DFT results

MS2 predicts that a two-dimensional crystal of Mo<sub>2</sub>S<sub>3</sub>Se (+0.5% in-plane biaxial strain) (remark: doubtful) has a conduction band minimum below the vacuum level of 4.05 eV. PBE gives a two-dimensional crystal of AsBrZr (+2% in-plane biaxial strain) (remark: doubtful) a conduction band minimum below the vacuum level of 4.48 eV. PBE gives a sheet of InGaNb2S4Se4 (on the lattice of ScInNb2S4Se4) (remark: doubtful) a conduction band minimum below the vacuum level of 5.37 eV. AM05 predicts that a two-dimensional crystal of InS (ε = +2.4% along the shortest lattice translation, zero transverse strain) has a conduction band minimum below the vacuum level of 4.55 eV.